Computed values

amorphous InGaZnO4 (cooled at 3 K/ps), Ga atom (bonded to 4 O at 1.83 to 1.88 Å) (the lower in coupling of 2 such), defect-free, quenched sample 7 / LAK on r2SCAN geometries (remark: such values missed their lab check; a learned potential made the glass) / ⁷¹Ga NMR quadrupolar coupling parameter C_Q -6.0 MHz